Simulation summary

[LDA] Ti-doped antipolar orthorhombic Pbca HfO2 with 37.5% of the cation sites occupied by Ti, fully relaxed Hf20Ti12O64 supercell, one special quasi-random structure (remark: not checked against measurements): shortest lattice parameter of the pseudocubic cell = 4.831 angstrom, intermediate pseudo-cubic cell parameter = 4.905 angstrom, longest pseudocubic lattice parameter = 5.078 angstrom
[r2SCAN] low-density amorphous InGaZnO4 (4.75 g/cm³), 10 non-hydroxyl O atoms (those within 4 Å of the defect) at interstitial H (charge -1; as a hydroxyl; nearest metals In at 2.5 Å, Zn at 2.5 Å, In at 2.8 Å, Ga at 2.9 Å and In at 3.0 Å) (remark: not checked against measurements; a learned potential made the glass; metals trap two of the electrons, and in HSE06 such forms are almost never as stable as charge +1; without the cell's charged background, about 0.2 eV higher per unit of positive charge): mean initial-state ΔEB(O 1s) relative to the same atoms with no defect = -0.16 eV
[HSE06] monoclinic HfO2 (#14), point defect Au(Hf), charge -2, spin 1/2, about C1 symmetry, nucleus: O with 2 Hf at 1.99 to 2.06 Å and 1 Au at 2.08 Å, 2.08 Å from the atom with the most spin: ¹⁷O isotropic hyperfine coupling constant = -74.1 MHz, ¹⁷O dipolar hyperfine coupling T (A∥ = a_iso + 2T) = -18.4 MHz, quadrupolar coupling constant χ of oxygen-17 = -3.61 MHz, quadrupolar asymmetry parameter ηQ = 0.28, spin density integrated over the atom's Voronoi cell = 0.112 electrons, integrated s spin density inside the atomic PAW sphere = 0.009 electrons
[HSE06-D3(BJ)//r2SCAN+rVV10 with a ωB97M-V cluster correction] (2×1)-reconstructed Si0.5Ge0.5(100) with each dimer atom capped by one H, reaction GeH4 → GeH3* + H* (opening one of the surface's Si-Ge bonds), A = 1.22 nm² per cell (remark: r2SCAN+rVV10 missed its lab check on barriers; one random arrangement of the alloy): apparent barrier (transition state vs. separated reactants) = 1.89 eV
[rev-vdW-DF2] SiClN(CH3)2 adsorbed on Ni-terminated δ-Ni2Si(100) (axes b < a < c): Bader charge on the adsorbate (net) = 0.18 e, ΔΦ_ads at an area of 1.05 nm² per adsorbate = -0.54 eV, harmonic ν_max of the adsorbate = 3051 1/cm
[HSE06] alpha-quartz SiO2, point defect Ag(Si), charge -2, spin 1/2, about C2 symmetry, nucleus: O with 2 Si at 1.62 to 1.65 Å, 4.43 Å from the atom with the most spin, mean of 2 alike: ¹⁷O isotropic hyperfine coupling constant = -1.78 MHz, ¹⁷O dipolar hyperfine coupling T (A∥ = a_iso + 2T) = -1.73 MHz, quadrupolar coupling constant χ of oxygen-17 = -4.78 MHz, quadrupolar asymmetry parameter ηQ = 0.39, spin density integrated over the atom's Voronoi cell = 0.009 electrons, l = 1 component of the spin population in the atom's PAW sphere = 0.007 electrons
[ωB97M-V//PBE0-D3(BJ)] the gas-phase reaction YCp3(NCMe) → YCp3 + MeCN, NCMe: acetonitrile (remark: not checked against measurements): bond dissociation enthalpy (BDE) at 298 K = 63.1 kJ mol⁻¹, ΔGr at 298 K and 1 bar = 22 kJ mol⁻¹, ΔGr at 500 K and 1 bar = -9 kJ mol⁻¹, ΔGr at 700 K and 1 bar = -38 kJ mol⁻¹
[r2SCAN ΔSCF on r2SCAN+rVV10 geometries] O-covered Mo(110) (0.50 ML, threefold sites, 2×1), C atom (bonded to 3 C and Ru; one of 2 alike) of intact adsorbed tricarbonyl(2,3-dimethylbutadiene)ruthenium, coverage = 0.89/nm2 (remark: its lab check passed, but had no case like this; at best metastable, as a reacted form is lower): C 1s BE (vs. EF, one-point calibration to experiment) = 284.68 eV
[harmonic transition-state theory on rev-vdW-DF2] CH3CH* → CH3* + CH* on TiSi2(021) (C49, Si-term., a < c < b) (remark: this method missed its lab check on barriers): log10(kf/s⁻¹) at 200 °C = -4.5, log10(kf/s⁻¹) at 300 °C = -1.3, log10(kf/s⁻¹) at 400 °C = 0.9, log10 of the backward rate constant in site⁻¹ s⁻¹ at 300 °C and unit coverages = -9.5
[harmonic transition-state theory on rev-vdW-DF2] the reaction chain-C6* → CCCCC* + C* on Rh(211), chain-C6: a chain of bare carbon atoms (remark: this method missed its lab check on barriers): log10(kf/s⁻¹) at 200 °C = 1.5, log10(kf/s⁻¹) at 300 °C = 3.6, log10(kf/s⁻¹) at 400 °C = 5.0, log10 of the backward rate constant in site⁻¹ s⁻¹ at 300 °C and unit coverages = 1.0
[r2SCAN+rVV10] Sc- and Nb-codoped o-HfO2 (Pca2₁), Sc at 6.25% and Nb at 6.25% of the cation sublattice, stress-free, one Hf28Sc2Nb2O64 SQS, homogeneous ferroelectric reversal, oxygen shifting across the cation planes via the Pbcm phase: VTS per cation = 32.16 Å3, calculated band gap (at the transition state) = 3.72 eV
[harmonic transition-state theory on optB88-vdW//rev-vdW-DF2] the reaction CH3C(CH2)NCCH* → CH3C(CH)NCCH* + H* on Co/Si-terminated CoSi(100) (remark: the same calculation in rev-vdW-DF2 missed its lab check on barriers): log10(kf/s⁻¹) at 200 °C = 6.1, log10(kf/s⁻¹) at 300 °C = 7.4, log10(kf/s⁻¹) at 400 °C = 8.3, log10 of the backward rate constant in site⁻¹ s⁻¹ at 300 °C and unit coverages = 8.0
[RPBE//r2SCAN+rVV10] Si(100)-(2×1):H with one H on each dimer atom, etch step H2O2(g) → H2O (near the surface, with no covalent bond to it) + O (on the site's own Ge and its neighbour Si), with the surface's Ge-Si (the named bond) parted (the first reaction of H2O2 near the Ge-Si dimer bond of (*Si)2(*SiH)GeH; Ge in place of the reacting Si atom), surface area of 1.18 nm² per cell (remark: not checked against measurements): binding energy of the reactant on the surface before reaction (negative if bound) = 0.09 eV, reaction energy referenced to the separated reactants = -3.89 eV
[rev-vdW-DF2//r2SCAN+rVV10] InF3(01-12), reaction InH* + F* + H2(g) → InH2* + HF(g) at a top In atom (originally bonded to 6 F), 1.17 nm² cell (remark: not checked against measurements; a state may be metastable): reaction energy of ligand uptake = 0.70 eV
[RPBE//rev-vdW-DF2] CH2C* → CH2* + C* on Ru/Si-terminated RuSi(110) (CsCl structure): intrinsic activation energy of the surface step, from the adsorbed reactant = 2.28 eV
[r2SCAN+rVV10] CF3 adsorbed on the clean NiAl(110) surface, molecular adsorption, coverage 1.08 nm⁻² (remark: at best metastable, as a reacted form is lower in r2SCAN+rVV10): deformation energy of the surface = 0.12 eV, molecular deformation energy on adsorption = 0.32 eV, interaction term of the adsorption energy, with adsorbate and surface in their deformed geometries = -1.93 eV, change in nonlocal dispersion energy on adsorption = -0.18 eV, change in vibrational zero-point energy (ZPE) due to adsorption = 0.01 eV, highest-frequency harmonic mode of the adsorbate = 1080 1/cm
[r2SCAN+rVV10] GaEt3 adsorbed on bare α-Al2O3(0001), coverage 0.73 per nm², intact (remark: at best metastable, as a reacted form is lower in r2SCAN+rVV10): Bader charge on the adsorbate (net, positive for electron loss) = -0.10 e, VL shift upon adsorption = -0.45 eV
[RPBE//rev-vdW-DF2] scission of surface-bound TiH(NH2)Cl into surface-bound TiHCl and NH2 on the N/Ti termination of TiN(100) (remark: this method puts whole depositions too far uphill): ΔE of reaction with adsorbates at infinite separation = 1.33 eV
[r2SCAN+rVV10] Pca2_1 ZrO2 (101) slab in vacuum (8 cation layers), polar axis along c, N-for-O substitution on the positive face and H⁺ adsorption on the negative face, 1 of each per 37 Å² cell (remark: not checked against measurements): average bond distance in metal layer 1 counting from the positively polarised surface = 2.084 angstrom, average bond distance in metal layer 2 counting from the positively polarised surface = 2.144 angstrom, average bond distance in metal layer 3 counting from the positively polarised surface = 2.152 angstrom, average bond distance in metal layer 4 counting from the positively polarised surface = 2.145 angstrom, average bond distance in metal layer 5 counting from the positively polarised surface = 2.147 angstrom, average bond distance in metal layer 6 counting from the positively polarised surface = 2.147 angstrom
[rev-vdW-DF2] bare rutile SnO2(110), ordered monolayer of the thiol C18H38S (R-SH → RS* + H*, R = octadecyl, H* on a surface anion), surface density 3.11 molecules per nm², 2 in each cell (remark: this kind of calculation missed its lab check; sensitive to the slab's thickness; such tilts were far too large): tail tilt ⟨θ⟩ from the surface normal = 59 °
[binary-encounter-Bethe (BEB) theory on Hartree-Fock orbitals with an ωB97M-V threshold] gaseous ReO3Cl, name: chlorotrioxorhenium (remark: not checked against measurements; Hartree-Fock's electronic state may differ from DFT's): total electron-impact ionization cross section at 200 eV = 8.47 Å², total electron-impact ionization cross section at 500 eV = 5.30 Å², total electron-impact ionization cross section at 1000 eV = 3.30 Å²
[r2SCAN] In-Ga-Zn oxide (amorphous, 1:4:1 metal atomic ratio), Ga atom (bonded to 6 O at 1.87 to 2.28 Å), undefected host, quenched structure no. 2 (remark: such values missed their lab check; a learned potential made the glass; the sign means little, as η is near 1): quadrupole interaction constant C_Q of the ⁷¹Ga nucleus = 14.1 MHz, ηQ = 0.90
[transition-state theory on r2SCAN+rVV10] bare W(110), reaction Hf(NMe2)4 → C8H23HfN4* + H* (by C-H scission; Hf(NMe2)4 = tetrakis(dimethylamido)hafnium) at a full inhibitor layer of methanesulfonic acid (bound by MeSO3H → CH3SO3* + ½ H2; 6.1 per nm²), less one molecule per cell,, 1.48 nm² cell, gas at 10 Pa (remark: not checked against measurements; a lower path may exist; a product has no bond to the surface, and might desorb; an unconfirmed saddle; the inhibitors move aside, over an unknown barrier; with estimated vibrations): lg(k_rev/s⁻¹), T = 250 °C = 2.6
[HSE06 on r2SCAN+rVV10 geometries] halite-type GaN with lutetium replacing 16.7% of the host cations, fully relaxed Ga40Lu8N48 supercell, one special quasi-random structure (remark: the same calculation in r2SCAN+rVV10 missed its lab check): E − Ewz = 701.6 meV per formula unit
[r2SCAN+rVV10] Au(111)/w-ZnO(0001)/Au(111) capacitor in short circuit, 8 cation planes thick, fcc Au strained to fit the film, abrupt single-domain model, at the interface that the polarization points toward (remark: not checked against measurements; an electrode reconstructed): number of contacts per unit area between film Zn and electrode Au atoms = 25.9 per nm², smallest interatomic separation between film-side Zn and electrode-side Au = 2.60 angstrom, mean contact distance between the film's zinc and the electrode's gold atoms = 2.77 angstrom
[rev-vdW-DF2//r2SCAN+rVV10] amorphous Si3N4 with 4.3 NH2 and 4.3 NH per nm², reaction Mo(CO)6 → MoC6O6(NH2)* (in which the surface's Si-N bond parts, with what it took from the surface in brackets) at a full inhibitor layer of acetylacetone (enol) (bound by Hacac + NH2* → C5H7O2* + NH3; 3.4 per nm²), less one molecule per cell,, 1.16 nm² cell (remark: not checked against measurements; an unconfirmed saddle; its edge-sharing tetrahedra may be unusually reactive; one patch of a glass that a learned potential made; the slab has a lower form): apparent barrier (transition state vs. separated reactants) = 1.09 eV, reaction barrier from the adsorbed state = 1.64 eV, change in transition-state energy due to the inhibitor (inhibited − uninhibited, most favorable site on each) = 0.06 eV
[harmonic transition-state theory on RPBE//rev-vdW-DF2] reaction cyclo[C(C(C)2)CHCHC(CH2)CHCH]* → cyclo[C(CC)CHCHC(CH2)CHCH]* + C* on Ru(0001): log10(kf/s⁻¹) at 200 °C = 2.1, log10(kf/s⁻¹) at 300 °C = 4.1, log10(kf/s⁻¹) at 400 °C = 5.6, log10 of the backward rate constant in site⁻¹ s⁻¹ at 300 °C and unit coverages = 3.0
[ωB97M-V//r2SCAN+rVV10] O-Ru(EtCp)* on amorphous Ta2O5 (4.7 OH nm⁻²) formed from Ru(EtCp)2 and O-H* by EtCpH elimination, reaction Ru(EtCp)* + H2 → RuH* + EtCpH, A = 1.27 nm² per cell (remark: not checked against measurements; a structure isn't fully relaxed; one patch of a glass that a learned potential made; other bonds change too; the slab has a lower form): ΔE_rxn (separated reactants → separated products) = 4.09 eV, gaseous product desorption energy = 3.69 eV
[RPBE + Boltzmann transport with electron-phonon scattering] LaMg3 (Fm-3m) (remark: the same calculation in r2SCAN missed its lab check): phonon-limited electrical resistivity at 295 K = 21.7 uOhm cm, phonon-limited electron mean free path at 295 K, calculated as ρλ divided by the phonon-limited resistivity = 8.00 nm
[transition-state theory on RPBE with r2SCAN+rVV10's prefactor] Ru monomer on Cu(100) with a quarter of the first-layer atoms replaced by Pd (remark: not checked against measurements; the added element's arrangement is assumed): k_hop per path along the easiest direction (T = 25 °C) = 0.11 s⁻¹, k_hop per path along the easiest direction (T = 100 °C) = 58 s⁻¹, k_hop per path along the easiest direction (T = 250 °C) = 77000 s⁻¹, k_hop per path along the easiest direction (T = 400 °C) = 4.2e+06 s⁻¹
[ωB97M-V//ωB97X-D3(BJ)] gas-phase reaction Si(NSi2H6)⁻ → Si + NSi2H6⁻ (remark: not checked against measurements): energy of dissociation at 0 K = 2.35 eV
[LAK on r2SCAN geometries] In-Ga-Zn oxide (amorphous, 4:2:3 metal atomic ratio), O atom (bonded to 3 In and 1 Ga; 3.29 Å from the defect) at interstitial H (charge -1; as a hydroxyl; nearest metals Zn at 2.4 Å, Zn at 2.6 Å, Ga at 2.7 Å, In at 2.8 Å and In at 2.8 Å) (remark: such values missed their lab check; a learned potential made the glass; metals trap two of the electrons, and in HSE06 such forms are almost never as stable as charge +1): ¹⁷O quadrupole coupling C_Q (eQV_zz/h) = -2.89 MHz